First-principles data

According to DFT-PBE, monoclinic ZnWO$_{4}$ (remark: doubtful) has a harmonic average of the effective mass of holes over crystal directions of 1.193 m_0.
According to DFT (LDA), a 2D sheet of Al$_{5}$InTe$_{3}$Se$_{3}$ (in-plane strain: +2%, biaxial) has a harmonic average of the effective mass of holes over crystal directions of 2.060 m_0, a strain energy of 6.813 meV per atom and a mean in-plane stress (σ$_{xx}$ + σ$_{yy}$)/2 (negative in compression) of 1.579 N/m.
According to DFT-PBEsol, chalcopyrite LiGaTe2 in I-42d has a harmonic average of the effective mass of holes over crystal directions of 0.323 m_0, an arithmetic mean of the Voigt and Reuss shear moduli of 12.58 GPa, a Young's modulus (Voigt–Reuss–Hill average) of 33.03 GPa, an elastic stiffness coefficient c$_{11}$ of 40.78 GPa and an elastic stiffness coefficient c$_{12}$ of 19.91 GPa.
According to DFT-PBEsol, defect chalcopyrite CdAl$_{2}$S$_{4}$ in I$\bar{4}$ (under an applied pressure of 6 GPa) has a harmonic average of the effective mass of holes over crystal directions of 0.494 m_0.
At the DFT-PBEsol level, Ca$_{2}$LaNbO$_{6}$ (calcium lanthanum niobium oxide) in Pmm2 (remark: doubtful) shows a harmonic average of the effective mass of holes over crystal directions of 2.957 m_0.
According to rev-vdW-DF2, ordered Sn$_{0.5}$Ge$_{0.5}$O in P4mm has a harmonic average of the effective mass of holes over crystal directions of 1.134 m_0.
According to WC, Mg$_{2}$ZnO$_{3}$ (magnesium zinc oxide) in P$\bar{3}$m1 ((11$\bar{2}$0) in-plane biaxial strain of -1%) has a harmonic average of the effective mass of holes over crystal directions of 1.061 m_0.
According to mBJ, Ag2H2OSe in Pm has a harmonic average of the effective mass of holes over crystal directions of 0.684 m_0.
According to DFT (LDA), Ge$_{2}$As$_{2}$Te$_{5}$ in P$\bar{3}$m1 has a harmonic average of the effective mass of holes over crystal directions of 0.123 m_0.
According to DFT (LDA), InGa$_{2}$AlSe$_{4}$ (indium gallium aluminum selenide) in P3m1 has a harmonic average of the effective mass of holes over crystal directions of 0.225 m_0.
According to DFT (LDA), HfPI in P3m1 has a harmonic average of the effective mass of holes over crystal directions of 0.742 m_0, an arithmetic mean of the Voigt and Reuss shear moduli of 25.90 GPa, a Young's modulus (Voigt–Reuss–Hill average) of 62.51 GPa, an elastic stiffness coefficient c$_{11}$ of 106.5 GPa and an elastic stiffness coefficient c$_{12}$ of 23.93 GPa.
At the DFT-PBE level, ordered Ge$_{0.5}$Si$_{0.5}$O$_{2}$ in I4$_{1}$md (cell parameters taken from SnSiO$_{4}$) shows a harmonic average of the effective mass of holes over crystal directions of 1.483 m_0.
According to DFT-PBE, Sn2GeSiO8 in Pmmm (+0.8% uniaxial strain along [100]) has a harmonic average of the effective mass of holes over crystal directions of 1.641 m_0, a strain energy of 0.610 meV per atom and an applied uniaxial stress (σ > 0 for tension) of 2.410 GPa.
According to DFT (LDA), ordered ZnS$_{0.6}$Se$_{0.4}$ in Cm ([001] axis strained uniaxially by +1%) has a harmonic average of the effective mass of holes over crystal directions of 0.275 m_0.
According to PBE+D3(BJ), Al$_{4}$TeSe$_{2}$S in P3m1 has a harmonic average of the effective mass of holes over crystal directions of 0.318 m_0.
According to PBE+U, KLaTi2O6 in Amm2 (+1.2% shear strain between [001] and [100]) (remark: doubtful) has a harmonic average of the effective mass of holes over crystal directions of 1.270 m_0.